Simulation summary

compound & space group & system & method & remark & Bader charge of the I atom in charge state +2 [e] & Bader charge of the I atom in charge state +1 [e] & Bader charge of the I atom in charge state 0 [e] \\
\hline
tetragonal ordered Ge$_{0.25}$Si$_{0.75}$ & P$\bar{4}$m2 & I$_{Ge}$, an ordered alloy & r2SCAN & may be far off, from a poor partition & -0.30 & -0.29 & -0.33 \\